r2SCAN meta-GGA predicts that a-Si–Al–Ca–O (24.9 at.% Si, 6.1 at.% Al, 5 at.% Ca and 64 at.% O) (remark: a learned potential made the glass) has an ε(0) of 5.82. r2SCAN meta-GGA predicts that amorphous Si83C12N5 at 2.417 g/cm³ (remark: a learned potential made the glass) has an ε(0) of 15.0. r2SCAN meta-GGA predicts that a-Si–Mg–O–N (29.4 at.% Si, 8.3 at.% Mg, 53 at.% O and 9.4 at.% N) (remark: a learned potential made the glass) has an ε(0) of 6.00. r2SCAN meta-GGA gives a-Si–Al–Y–O–N (19.8 at.% Si, 8.8 at.% Al, 8.1 at.% Y, 60.2 at.% O and 3.2 at.% N) (remark: a learned potential made the glass) an ε(0) of 7.65.